Calculated properties

1. TiMo (Cmmm), (010) surface plane, 9.3 Å film: r2SCAN+SOC average DOS within approximately ±0.2 eV of the Fermi level 1.095 states/eV per atom
2. RuPt (P-6m2), (11-20) surface, 9.6 Å film: vdW-DF-cx average DOS within approximately ±0.2 eV of the Fermi level 1.554 states/eV per atom
3. hcp Fe (P63/mmc), (0001) surface, 3.8 Å film: DFT (PBE) (remark: doubtful) average DOS within approximately ±0.2 eV of the Fermi level 2.041 states/eV per atom
4. NbWS4 (Pmma), two-dimensional (2D) nanosheet, 2 layers: DFT (PBEsol) average DOS within approximately ±0.2 eV of the Fermi level 0.459 states/eV per atom
5. Na (elemental sodium) (Pm-3n), (001) surface plane, 14.1 Å film: PW91 average DOS within approximately ±0.2 eV of the Fermi level 0.501 states/eV per atom
6. diamond-cubic Ge (Fd-3m): DFT (LDA) (remark: doubtful) average DOS within approximately ±0.2 eV of the Fermi level 0.016 states/eV per atom
7. TaNbN (P4/nmm), (100) surface plane, 4.7 Å film: DFT (r2SCAN) average DOS within approximately ±0.2 eV of the Fermi level 0.694 states/eV per atom
8. NiIn2 (I4/mcm), (101) surface, 6.3 Å film: DFT (PBE) (remark: doubtful) average DOS within approximately ±0.2 eV of the Fermi level 0.613 states/eV per atom